DFT results

Calculations on the lithium iridium silicide Li3IrSi [R3m] with r2SCAN with spin-orbit coupling yield a Fermi-surface-averaged spin splitting in r²SCAN of 235 meV.